First-principles data

compound & symmetry & system & functional & remark & result \\
\hline
cubic Si & Fd$\bar{3}$m & Pd_Si at a 60-degree perfect dislocation, Burgers vector 1/2⟨110⟩, line along ⟨110⟩, glide plane (111), core structure: glide set, with a 5/7 ring and its core atoms paired along the line, one defect per 15.4 Å of line & r2SCAN & not checked against measurements & +1/0 charge-state transition energy in the bulk crystal, away from the dislocation, referenced to the bulk valence band edge 0.24 eV; 0/-1 charge-state transition energy in the bulk crystal, away from the dislocation, referenced to the bulk valence band edge 0.66 eV \\
cubic InP & F$\bar{4}$3m & Cu_In at the In core of the perfect 60° dislocation, Burgers vector 1/2⟨110⟩, line along ⟨110⟩, glide plane (111), core structure: glide set, with a 5/7 ring and a single period, one defect per 16.7 Å of line & r2SCAN & not checked against measurements & core-site defect level (0/-2) above bulk E$_v$ 0.69 eV; 0/-1 charge-state transition energy in the bulk crystal, away from the dislocation, referenced to the bulk valence band edge 0.20 eV; -1/-2 charge-state transition energy in the bulk crystal, away from the dislocation, referenced to the bulk valence band edge 0.51 eV \\
cubic SiC & F$\bar{4}$3m & B_Si substitutional defect at a 30° Shockley partial with Si core, Burgers vector 1/6⟨112⟩, line along ⟨110⟩, glide plane (111), core structure: glide set, with its core atoms paired along the line, one defect per 12.3 Å of line & r2SCAN & not checked against measurements & core-site defect level (+1/0) above bulk E$_v$ 1.45 eV; core-site defect level (0/-1) above bulk E$_v$ 1.58 eV; +1/0 charge-state transition energy in the bulk crystal, away from the dislocation, referenced to the bulk valence band edge 0.01 eV; 0/-1 charge-state transition energy in the bulk crystal, away from the dislocation, referenced to the bulk valence band edge 0.13 eV \\
AlAs & F-43m & Mn on Al's site at the Al core of the perfect 60° dislocation, Burgers vector 1/2⟨110⟩, line along ⟨110⟩, glide plane (111), core structure: glide set, with a 5/7 ring and a single period, one defect per 16.1 Å of line & r2SCAN & not checked against measurements & +1/0 charge-state transition energy in the bulk crystal, away from the dislocation, referenced to the bulk valence band edge 0.06 eV; 0/-1 charge-state transition energy in the bulk crystal, away from the dislocation, referenced to the bulk valence band edge 0.38 eV \\
GaP & F-43m & interstitial Li at the P core of the Lomer edge dislocation, Burgers vector 1/2⟨110⟩, line along ⟨110⟩, glide plane (001), core structure: 5/7 ring, one defect per 15.4 Å of line & HSE06 on r2SCAN geometries & not checked against measurements; includes the potential of a charged line, which depends on the cell; the crystal between the cell's cores is strongly sheared & core-site defect level (+1/-1) above bulk E$_v$ 1.09 eV \\
cubic BAs & F$\bar{4}$3m & Li interstitial at the As-core 30° Shockley partial dislocation, Burgers vector 1/6⟨112⟩, line along ⟨110⟩, glide plane (111), core structure: glide set, with its core atoms paired along the line, one defect per 13.5 Å of line & r2SCAN & not checked against measurements; includes the potential of a charged line, which depends on the cell & core-site defect level (+1/-1) above bulk E$_v$ 0.24 eV \\